Simulation summary

At the PBEsol level, crednerite MnCuO2 (remark: not the ground state) shows a shortest O–neighbor distance in the first coordination shell of 1.821 Å and a maximum distance from O to its first-shell neighbors of 1.931 Å. At the PBE level, monoclinic hafnium dioxide (#14) (remark: doubtful) shows a shortest O–neighbor distance in the first coordination shell of 2.060 Å. According to LDA, ordered VTa0.5Nb0.5O4 (#12) has a shortest O–neighbor distance in the first coordination shell of 1.948 Å and a maximum distance from O to its first-shell neighbors of 2.003 Å. At the r²SCAN+rVV10 level, α-mercury(I) molybdate (#15) shows a shortest O–neighbor distance in the first coordination shell of 1.749 Å and a maximum distance from O to its first-shell neighbors of 1.896 Å. According to PBEsol, beta-AlGaO3 has a shortest O–neighbor distance in the first coordination shell of 1.766 Å and a maximum distance from O to its first-shell neighbors of 2.070 Å. According to PBEsol, PbPdCo2O4 (P2/m) has a shortest O–neighbor distance in the first coordination shell of 1.848 Å and a maximum distance from O to its first-shell neighbors of 2.176 Å. At the PBEsol level, CrPdO2 (#12) shows a shortest O–neighbor distance in the first coordination shell of 1.953 Å and a maximum distance from O to its first-shell neighbors of 1.998 Å. According to PBEsol, ordered Ga0.5Al1.5O3 (#8) has a shortest O–neighbor distance in the first coordination shell of 1.763 Å and a maximum distance from O to its first-shell neighbors of 2.061 Å. At the LDA level, ScAlO3 (C2/m) shows a shortest O–neighbor distance in the first coordination shell of 1.785 Å and a maximum distance from O to its first-shell neighbors of 2.272 Å. According to PBE, a two-dimensional structure of NbOBrI (+3% biaxial strain in its plane) (remark: doubtful) has a shortest O–neighbor distance in the first coordination shell of 1.783 Å and a maximum distance from O to its first-shell neighbors of 2.268 Å. According to PBE, ordered Mg0.25Zn0.75O (#8) has a shortest O–neighbor distance in the first coordination shell of 1.978 Å and a maximum distance from O to its first-shell neighbors of 2.016 Å. According to PBE, ordered Sn0.25Ge0.25Si0.5O2 (#5) has a shortest O–neighbor distance in the first coordination shell of 1.647 Å and a maximum distance from O to its first-shell neighbors of 1.771 Å. At the PBE level, ordered Mg0.5Zn0.5O (#8) shows a shortest O–neighbor distance in the first coordination shell of 1.980 Å and a maximum distance from O to its first-shell neighbors of 2.024 Å. At the PBEsol level, Te2P2O9 (#9) shows a shortest O–neighbor distance in the first coordination shell of 1.551 Å and a maximum distance from O to its first-shell neighbors of 1.919 Å. According to PBEsol, Hf3ZrO8 (P-42m) (remark: doubtful) has a shortest O–neighbor distance in the first coordination shell of 2.048 Å. According to PBE, beta-lithium metatitanate (#15) has a shortest O–neighbor distance in the first coordination shell of 1.965 Å and a maximum distance from O to its first-shell neighbors of 2.222 Å. According to PBEsol, monoclinic GaInO3 (#12) has a shortest O–neighbor distance in the first coordination shell of 1.830 Å and a maximum distance from O to its first-shell neighbors of 1.874 Å. At the LDA level, Zn3Cd2MgO6 (#156) (remark: doubtful) shows a shortest O–neighbor distance in the first coordination shell of 1.908 Å. According to PBEsol, NbHf2TiO8 (#3) has a shortest O–neighbor distance in the first coordination shell of 1.964 Å and a maximum distance from O to its first-shell neighbors of 2.098 Å. At the PBEsol level, rubidium tellurite (#12) shows a shortest O–neighbor distance in the first coordination shell of 1.869 Å and a maximum distance from O to its first-shell neighbors of 1.873 Å. According to PBEsol, yttrium orthoniobate (#4) has a shortest O–neighbor distance in the first coordination shell of 1.922 Å and a maximum distance from O to its first-shell neighbors of 2.390 Å. At the PBE level, LiNbO3 (C2/m) shows a shortest O–neighbor distance in the first coordination shell of 1.950 Å and a maximum distance from O to its first-shell neighbors of 2.083 Å. According to r2SCAN, Rb2NaAgTi2O6 (C2) has a shortest O–neighbor distance in the first coordination shell of 1.758 Å and a maximum distance from O to its first-shell neighbors of 1.998 Å. At the PBE level, InLiOTe (#25) (-1.5% biaxial strain in the (001) plane) (remark: doubtful) shows a shortest O–neighbor distance in the first coordination shell of 2.154 Å and a maximum distance from O to its first-shell neighbors of 2.155 Å. At the PBEsol level, ordered Sn0.75Si0.25O2 (#3) shows a shortest O–neighbor distance in the first coordination shell of 1.788 Å and a maximum distance from O to its first-shell neighbors of 2.087 Å. At the PBEsol level, monoclinic H2CdO2 (+2% uniaxial strain along [100], other dimensions held) (remark: doubtful) shows a shortest O–neighbor distance in the first coordination shell of 0.987 Å. At the r2SCAN level, tetragonal barium titanium oxide (#99) (+2% uniaxial strain along [100]) (remark: doubtful) shows a shortest O–neighbor distance in the first coordination shell of 1.825 Å. At the LDA level, In2GaAlO6 (Cm) shows a shortest O–neighbor distance in the first coordination shell of 1.808 Å and a maximum distance from O to its first-shell neighbors of 2.169 Å. At the r²SCAN+D3(BJ) level, mercurous sulphate (#13) shows a shortest O–neighbor distance in the first coordination shell of 1.457 Å and a maximum distance from O to its first-shell neighbors of 1.508 Å. At the PBE level, TiV2NbO8 (C2/m) shows a shortest O–neighbor distance in the first coordination shell of 1.958 Å and a maximum distance from O to its first-shell neighbors of 2.014 Å. According to PBE, ZrOHCl (#25) (-1.6% biaxial strain in the (001) plane) (remark: doubtful) has a shortest O–neighbor distance in the first coordination shell of 0.992 Å and a maximum distance from O to its first-shell neighbors of 0.992 Å. At the r2SCAN level, ordered Ba0.5Sr0.5ZrO3 (#25) (+1.5% biaxial strain in the (001) plane) (remark: doubtful) shows a shortest O–neighbor distance in the first coordination shell of 2.065 Å.